Compound, System, Functional, Remark, Result
second intermediate in the aqueous cleavage of the Si-O bond of Si(OSiH3)F2-OSiH3 (a cluster model of SiO2) by acid hydrolysis with H3O⁺, "3 further explicit waters, etchant at 1 mol/L, associative path; at this point: adduct", ωB97M-V/SMD//B3LYP-D4, -, Si-O Wiberg bond order (bond to the leaving group) 0.41; intrinsic atomic orbital charge on the central Si 2.00 e; intrinsic atomic orbital charge on the leaving O -0.83 e
"the first transition state in the aqueous cleavage of the Si-O bond of Si-OH at a corner of the cube Si8O12, whose other corners bear H (a cluster model of SiO2) by HF2⁻", "3 further explicit waters, etchant at 1 mol/L, associative path; at this point: Si-F forms and H transfer", ωB97M-V/SMD//B3LYP-D4, -, Si-O Wiberg bond order (bond to the leaving group) 0.63; intrinsic atomic orbital charge on the central Si 1.91 e; intrinsic atomic orbital charge on the leaving O -0.83 e; Si-F Wiberg bond order (forming bond) 0.17
the first transition state in the aqueous cleavage of the Si-O bond of Si(OSiH3)(OH)2-OSiH3 (a cluster model of SiO2) by HF2⁻ with NH4⁺, "3 further explicit waters, etchant at 1 mol/L, its parts already together, associative path; at this point: Si-F forms", ωB97M-V/SMD//B3LYP-D4, -, Si-O Wiberg bond order (bond to the leaving group) 0.72; intrinsic atomic orbital charge on the central Si 1.91 e; intrinsic atomic orbital charge on the leaving O -1.01 e; Si-F Wiberg bond order (forming bond) 0.18
second transition state in the aqueous cleavage of the Si-O bond of Si(CH=CH2)(OH)2-OSiH3 (a cluster model of a low-k film or a silane's monolayer) by HF, "3 further explicit waters, etchant at 1 mol/L, associative path; at this point: H transfer", ωB97M-V/SMD//B3LYP-D4, -, Si-O Wiberg bond order (bond to the leaving group) 0.41; intrinsic atomic orbital charge on the central Si 1.81 e; intrinsic atomic orbital charge on the leaving O -0.91 e
second transition state in the aqueous cleavage of the Si-O bond of SiF3-OSi(OH)F2 (a cluster model of SiO2) by acid hydrolysis with H3O⁺, "3 further explicit waters, etchant at 1 mol/L, associative path; at this point: Si-O breaks and 2 H transfers", ωB97M-V/SMD//B3LYP-D4, -, Si-O Wiberg bond order (bond to the leaving group) 0.42; intrinsic atomic orbital charge on the central Si 2.05 e; intrinsic atomic orbital charge on the leaving O -0.92 e
second transition state (TS2) on the pathway in which OH⁻ attacks Si(OH)3-OSiF3 (a cluster representing SiO2) in water and breaks its Si–O bond, "3 further explicit waters, etchant at 1 mol/L, associative path; at this point: Si-O breaks", ωB97M-V/SMD//B3LYP-D4, -, Si-O Wiberg bond order (bond to the leaving group) 0.22; intrinsic atomic orbital charge on the central Si 1.90 e; intrinsic atomic orbital charge on the leaving O -1.06 e
second intermediate in the aqueous cleavage of the Si-O bond of Si(OSiH3)2Cl-OSiH3 (a cluster model of SiO2) by water, "3 further explicit waters, in pure water, associative path; at this point: adduct", ωB97M-V/SMD//B3LYP-D4, -, Si-O Wiberg bond order (bond to the leaving group) 0.53; intrinsic atomic orbital charge on the central Si 1.80 e; intrinsic atomic orbital charge on the leaving O -0.99 e
second transition state in the aqueous cleavage of the Si-O bond of Si(OH)2-O in the ring Si(OH)2O(Si(OH)2O) (a cluster model of strained SiO2) by HF with H3O⁺, "3 further explicit waters, etchant at 1 mol/L, its parts already together, associative path; at this point: Si-O breaks and 3 H transfers", ωB97M-V/SMD//B3LYP-D4, a structure keeps a stray imaginary mode, Si-O Wiberg bond order (bond to the leaving group) 0.33; intrinsic atomic orbital charge on the central Si 1.96 e; intrinsic atomic orbital charge on the leaving O -0.94 e
"first transition state (TS1) in the aqueous reaction of H2O with Si(OH)3-OSi(OH)3 (SiO2 model cluster, Si-O bond cleavage)", "2 further explicit waters, in pure water, associative path; at this point: Si-O forms", ωB97M-V/SMD//B3LYP-D4, -, Si-O Wiberg bond order (bond to the leaving group) 0.68; intrinsic atomic orbital charge on the central Si 1.91 e; intrinsic atomic orbital charge on the leaving O -1.02 e; Si-O Wiberg bond order (forming bond) 0.22
first transition state in the aqueous cleavage of the Si-O bond of Si(OH)3-OSi(OH)3 (a cluster model of SiO2) by acid hydrolysis with H3O⁺, "3 further explicit waters, etchant at 1 mol/L, associative path; at this point: Si-O forms and H transfer", ωB97M-V/SMD//B3LYP-D4, -, Si-O Wiberg bond order (bond to the leaving group) 0.44; intrinsic atomic orbital charge on the central Si 1.89 e; intrinsic atomic orbital charge on the leaving O -0.88 e; Si-O Wiberg bond order (forming bond) 0.37
the first transition state in the aqueous cleavage of the Si-O bond of Si(OH)2F-OSiH3 (a cluster model of SiO2) by acid hydrolysis with H3O⁺, "6 further explicit waters, etchant at 1 mol/L, associative path; at this point: Si-O forms", ωB97M-V/SMD//B3LYP-D4, -, Si-O Wiberg bond order (bond to the leaving group) 0.74; intrinsic atomic orbital charge on the central Si 1.96 e; intrinsic atomic orbital charge on the leaving O -1.01 e; Si-O Wiberg bond order (forming bond) 0.21
the third transition state in the aqueous cleavage of the Si-O bond of Si(OH)3-OB(OH)3⁻ (a cluster model of borosilicate glass) by HF with H3O⁺, "3 further explicit waters, etchant at 1 mol/L, its parts already together, associative path; at this point: H transfer", ωB97M-V/SMD//B3LYP-D4, -, Si-O Wiberg bond order (bond to the leaving group) 0.59; intrinsic atomic orbital charge on the central Si 1.93 e; intrinsic atomic orbital charge on the leaving O -0.79 e